Simulation summary

Q: What does r2SCAN meta-GGA give for ScHf3 [Pmm2]?
A: The Sc 3d PDOS per atom integrated over occupied states is 1.8, the band center ε_3d − EF of occupied Sc states is -1.21 eV, the Hf 5d PDOS per atom integrated over occupied states is 3.1 and the band center ε_5d − EF of occupied Hf states is -1.42 eV.

Task: estimate the r2SCAN meta-GGA result for CaZrAs2 [R-3m].
Answer: Zr 4d PDOS per atom integrated over occupied states 2.8, As 4s PDOS per atom integrated over occupied states 1.7, band center ε_4s − EF of occupied As states -10.54 eV, As 4p PDOS per atom integrated over occupied states 4.3 and band center ε_4p − EF of occupied As states -2.45 eV

Q: What does r2SCAN+rVV10 give for La6As3SeS2 [C2/m]?
A: The La 5d PDOS per atom integrated over occupied states is 2.0, the La 4f PDOS per atom integrated over occupied states is 0.2, the band center ε_4f − EF of occupied La states is -2.37 eV, the As 4s PDOS per atom integrated over occupied states is 1.4, the band center ε_4s − EF of occupied As states is -10.53 eV and the As 4p PDOS per atom integrated over occupied states is 3.7.

Task: estimate the r2SCAN meta-GGA result for Ni8Sn [I4/mmm].
Answer: Ni 3d PDOS per atom integrated over occupied states 8.8, band center ε_3d − EF of occupied Ni states -2.11 eV, Sn 5s PDOS per atom integrated over occupied states 1.4, band center ε_5s − EF of occupied Sn states -8.95 eV, Sn 5p PDOS per atom integrated over occupied states 3.1 and band center ε_5p − EF of occupied Sn states -4.73 eV

Q: What does r2SCAN meta-GGA give for Y3RhPtIn3Ge [P-6]?
A: The Ge 4p PDOS per atom integrated over occupied states is 3.1 and the band center ε_4p − EF of occupied Ge states is -2.39 eV.

Q: What does r2SCAN meta-GGA give for PdAu2Ga3 [Pmc21]?
A: The Ga 4p PDOS per atom integrated over occupied states is 2.1 and the band center ε_4p − EF of occupied Ga states is -4.21 eV.

Q: What does r2SCAN+U give for Tl2Ba2CaCu2O8 [I4/mmm]?
A: The Cu 3d PDOS per atom integrated over occupied states is 9.3, the band center ε_3d − EF of occupied Cu states is -3.84 eV, the O 2p PDOS per atom integrated over occupied states is 5.1 and the band center ε_2p − EF of occupied O states is -2.63 eV.

Q: What does r2SCAN meta-GGA give for MnCoP6 [C2/m]?
A: The Mn 3d PDOS per atom integrated over occupied states is 5.8, the band center ε_3d − EF of occupied Mn states is -2.76 eV, the Co 3d PDOS per atom integrated over occupied states is 7.9, the band center ε_3d − EF of occupied Co states is -2.53 eV, the P 3p PDOS per atom integrated over occupied states is 3.4 and the band center ε_3p − EF of occupied P states is -4.41 eV.

Q: What does r2SCAN+rVV10 give for C7H14N4O3 [P-1]?
A: The N 2p PDOS per atom integrated over occupied states is 4.0 and the centre of gravity of the occupied N 2p states with respect to the top of the valence band is -4.64 eV.

Task: estimate the r2SCAN meta-GGA result for LiLa2Pt4Si3 [P-4m2].
Answer: La 5d PDOS per atom integrated over occupied states 2.2, band center ε_5d − EF of occupied La states -2.86 eV, La 4f PDOS per atom integrated over occupied states 0.2, band center ε_4f − EF of occupied La states -2.31 eV, Pt 5d PDOS per atom integrated over occupied states 9.0 and band center ε_5d − EF of occupied Pt states -3.91 eV

Q: What does r2SCAN meta-GGA give for Y3Ag4SnS8 [R-3m]?
A: The Ag 4d PDOS per atom integrated over occupied states is 9.9, the band center ε_4d − EF of occupied Ag states is -3.59 eV, the Y 4d PDOS per atom integrated over occupied states is 1.8, the Sn 5s PDOS per atom integrated over occupied states is 1.6, the band center ε_5s − EF of occupied Sn states is -6.40 eV and the Sn 5p PDOS per atom integrated over occupied states is 1.8.

Q: What does r2SCAN meta-GGA give for Hf3ZrN [Pm-3m]?
A: The Hf 5d PDOS per atom integrated over occupied states is 2.8, the band center ε_5d − EF of occupied Hf states is -1.79 eV, the Zr 4d PDOS per atom integrated over occupied states is 3.1, the band center ε_4d − EF of occupied Zr states is -1.14 eV, the N 2p PDOS per atom integrated over occupied states is 4.1 and the band center ε_2p − EF of occupied N states is -4.84 eV.

Q: What does r2SCAN meta-GGA give for AgAl2O(BO3)2 [C2]?
A: The O 2p PDOS per atom integrated over occupied states is 5.1 and the centre of gravity of the occupied O 2p states with respect to the top of the valence band is -2.97 eV.

Q: What does r2SCAN meta-GGA give for Y2Cr4Co3C3 [C2/c]?
A: The C 2p PDOS per atom integrated over occupied states is 3.2 and the band center ε_2p − EF of occupied C states is -4.08 eV.

Q: What does r2SCAN meta-GGA give for La5Rh2Sn [I4/mcm]?
A: The Sn 5s PDOS per atom integrated over occupied states is 1.4, the band center ε_5s − EF of occupied Sn states is -7.14 eV, the Sn 5p PDOS per atom integrated over occupied states is 3.0 and the band center ε_5p − EF of occupied Sn states is -1.74 eV.

Q: What does r2SCAN meta-GGA give for Y5Ru3Ga2 [I213]?
A: The Y 4d PDOS per atom integrated over occupied states is 2.0, the band center ε_4d − EF of occupied Y states is -1.89 eV, the Ru 4d PDOS per atom integrated over occupied states is 7.6, the band center ε_4d − EF of occupied Ru states is -1.88 eV, the Ga 4s PDOS per atom integrated over occupied states is 1.2 and the band center ε_4s − EF of occupied Ga states is -6.75 eV.

Task: estimate the r2SCAN meta-GGA result for Sc6C2AsSe3 [C2/m].
Answer: As 4p PDOS per atom integrated over occupied states 4.1, band center ε_4p − EF of occupied As states -3.16 eV, Se 4p PDOS per atom integrated over occupied states 4.8 and band center ε_4p − EF of occupied Se states -4.20 eV

Task: estimate the r2SCAN meta-GGA result for LaAu4Zn9 [I4/mcm].
Answer: Zn 3d PDOS per atom integrated over occupied states 10 and band center ε_3d − EF of occupied Zn states -7.59 eV

Q: What does r2SCAN+rVV10 give for Cs3YbBr6 [P42/m]?
A: The Cs 5p PDOS per atom integrated over occupied states is 6.0, the centre of gravity of the occupied Cs 5p states with respect to the top of the valence band is -6.50 eV, the Yb 5d PDOS per atom integrated over occupied states is 1.9, the Yb 4f PDOS per atom integrated over occupied states is 13.2, the centre of gravity of the occupied Yb 4f states with respect to the top of the valence band is -1.53 eV and the Br 4p PDOS per atom integrated over occupied states is 5.5.

Task: estimate the r2SCAN meta-GGA result for RhPtAs [F-43m].
Answer: As 4p PDOS per atom integrated over occupied states 3.4 and band center ε_4p − EF of occupied As states -6.29 eV

Q: What does r2SCAN+rVV10 give for Rb2Mg3GeAs4 [C222]?
A: The Rb 4p PDOS per atom integrated over occupied states is 6.0, the centre of gravity of the occupied Rb 4p states with respect to the top of the valence band is -11.43 eV, the Ge 4s PDOS per atom integrated over occupied states is 1.3, the centre of gravity of the occupied Ge 4s states with respect to the top of the valence band is -9.07 eV, the Ge 4p PDOS per atom integrated over occupied states is 2.6 and the As 4s PDOS per atom integrated over occupied states is 1.8.

Task: estimate the r2SCAN meta-GGA result for AgNiSbS3 [P212121].
Answer: Sb 5p PDOS per atom integrated over occupied states 2.5, S 3p PDOS per atom integrated over occupied states 4.7 and centre of gravity of the occupied S 3p states with respect to the top of the valence band -3.61 eV

Q: What does r2SCAN meta-GGA give for Zr10GeSb6 [P-31m]?
A: The Zr 4d PDOS per atom integrated over occupied states is 3.3, the band center ε_4d − EF of occupied Zr states is -2.18 eV, the Ge 4s PDOS per atom integrated over occupied states is 1.3, the band center ε_4s − EF of occupied Ge states is -9.01 eV, the Ge 4p PDOS per atom integrated over occupied states is 3.0 and the band center ε_4p − EF of occupied Ge states is -2.79 eV.

Task: estimate the r2SCAN+U+rVV10 result for Rb2MoOBr5 [I4mm].
Answer: Rb 4p PDOS per atom integrated over occupied states 6.0, centre of gravity of the occupied Rb 4p states with respect to the top of the valence band -9.66 eV, Mo 4d PDOS per atom integrated over occupied states 4.0, centre of gravity of the occupied Mo 4d states with respect to the top of the valence band -4.02 eV, O 2p PDOS per atom integrated over occupied states 4.5 and centre of gravity of the occupied O 2p states with respect to the top of the valence band -4.36 eV

Task: estimate the r2SCAN meta-GGA result for Mg3Pd4 [R-3].
Answer: Pd 4d PDOS per atom integrated over occupied states 9.6 and band center ε_4d − EF of occupied Pd states -3.10 eV

Task: estimate the r2SCAN meta-GGA result for Au7Ga5 [P-1].
Answer: Au 5d PDOS per atom integrated over occupied states 9.6, band center ε_5d − EF of occupied Au states -4.83 eV, Ga 4s PDOS per atom integrated over occupied states 1.3, band center ε_4s − EF of occupied Ga states -6.38 eV, Ga 4p PDOS per atom integrated over occupied states 2.2 and band center ε_4p − EF of occupied Ga states -4.35 eV

Task: estimate the r2SCAN meta-GGA result for ScZrPd2Zn2 [P-3m1].
Answer: Sc 3d PDOS per atom integrated over occupied states 2.0, band center ε_3d − EF of occupied Sc states -1.89 eV, Zr 4d PDOS per atom integrated over occupied states 3.3, band center ε_4d − EF of occupied Zr states -2.10 eV, Pd 4d PDOS per atom integrated over occupied states 9.4 and band center ε_4d − EF of occupied Pd states -3.42 eV

Q: What does r2SCAN meta-GGA give for BaMg3Ga2 [Immm]?
A: The Ba 5p PDOS per atom integrated over occupied states is 6.0, the band center ε_5p − EF of occupied Ba states is -13.99 eV, the Ga 4s PDOS per atom integrated over occupied states is 1.6, the band center ε_4s − EF of occupied Ga states is -5.96 eV, the Ga 4p PDOS per atom integrated over occupied states is 3.6 and the band center ε_4p − EF of occupied Ga states is -1.75 eV.

Q: What does r2SCAN+rVV10 give for (NH4)2CO3·H2O [Pnma]?
A: The N 2p PDOS per atom integrated over occupied states is 4.3 and the centre of gravity of the occupied N 2p states with respect to the top of the valence band is -6.93 eV.

Q: What does r2SCAN meta-GGA give for Zr3Ir2PdZnAl2 [Amm2]?
A: The Zr 4d PDOS per atom integrated over occupied states is 3.1, the band center ε_4d − EF of occupied Zr states is -2.60 eV, the Ir 5d PDOS per atom integrated over occupied states is 8.0, the band center ε_5d − EF of occupied Ir states is -3.16 eV, the Pd 4d PDOS per atom integrated over occupied states is 9.3 and the band center ε_4d − EF of occupied Pd states is -3.96 eV.

Q: What does r2SCAN meta-GGA give for ScCo2Ge2 [I4/mmm]?
A: The Ge 4p PDOS per atom integrated over occupied states is 3.1 and the band center ε_4p − EF of occupied Ge states is -3.95 eV.

Q: What does r2SCAN meta-GGA give for Ti4AsN2 [Cmcm]?
A: The N 2p PDOS per atom integrated over occupied states is 4.2 and the band center ε_2p − EF of occupied N states is -5.40 eV.